Simulation summary

SnTeS4, Ta_Sn in a sheet, 1 in 12
functional: HISS
E_vac − E_CBM: 5.13 eV